{"compound": "HgCuAgGeTe4", "space_group": "#82", "system": "interstitial F atom", "method": "the study of a defect (r2SCAN, against HSE06's band edges)", "ΔE_f of the defect at midgap under optimal growth conditions for its formation [eV]": 1.21, "interstitial formation energy at mid-gap (elemental reference) [eV]": -2.06}
{"compound": "Ga3InN4", "space_group": "#8", "system": "Ca atom occupying an In lattice site", "method": "the study of a defect (r2SCAN, against HSE06's band edges, with one trapped carrier's self-interaction removed)", "ΔE_f of the defect at midgap under optimal growth conditions for its formation [eV]": 2.65}